compound  symmetry  functional  result
Na5Gd4Si4O16F  #82  r²SCAN  bulk modulus 111 GPa
Cs3Ge2Br3Cl4  Imm2  r²SCAN+rVV10  electron mass (along a) 0.068 m_e; electron mass (along c) 1.2 m_e
MnRhCuSn  F-43m  r²SCAN  shear modulus 32.5 GPa; Young's modulus 90.9 GPa; Poisson ratio 0.40; density 9.34 g/cm³; hydrostatic bulk modulus 147 GPa; universal anisotropy index 13
Ba2Pd3Au  #166  r²SCAN  colour CIELAB (L*) 75; colour CIELAB (a*) -1; colour CIELAB (b*) -1; colour CIELAB (C*) 1
ErOF  #166  r²SCAN  volume 12.6 Å³/atom
YScPdAu  #38  r²SCAN  states at the Fermi level per eV per atom of its element (Y 4d) 0.77; states at the Fermi level per eV per atom of its element (Sc 3d) 0.76; states at the Fermi level per eV per atom of its element (Pd 4d) 0.089; states at the Fermi level per eV per atom of its element (Au 5d) 0.052
MnCoAl2  P4/mmm  r²SCAN  mean Bader charge (Mn) -1.11 e; mean Bader charge (Co) -1.84 e; mean Bader charge (Al) 1.47 e
Mn12SiP3  #1  r²SCAN  states at the Fermi level 0.61 per eV per atom
Ca5MnP4  #8  HSE06  calculated band gap 2.00 eV
Rb3Re2OBr10  I4/mmm  r²SCAN+rVV10  energy above hull 58 meV/atom; cohesive energy 3.41 eV/atom; density 4.78 g/cm³; formation energy with spin-orbit coupling -1.143 eV/atom
CuSbS  Pnma  HSE06  calculated least direct gap 0.65 eV; calculated band gap with spin-orbit coupling 0.58 eV; calculated least direct gap with spin-orbit coupling 0.61 eV
Zn5Al4  #139  r²SCAN  interband ε2 (3 eV) 9.8; interband ε2 (5 eV) 1.4
La8Sb4Te3  #12  r²SCAN+rVV10  states at Fermi level with spin-orbit coupling 0.54 per eV per atom
Ta2W  #12  r²SCAN  elastic constant (C46) -7.0 GPa
Ca2RuIrSn4  #38  r²SCAN  volume 22.3 Å³/atom
Ba2RhZn6  #164  r²SCAN  states at the Fermi level per eV per atom of its element (Ba 5d) 0.89; states at the Fermi level per eV per atom of its element (Rh 4d) 0.40; states at the Fermi level per eV per atom of its element (Zn 3d) 0.007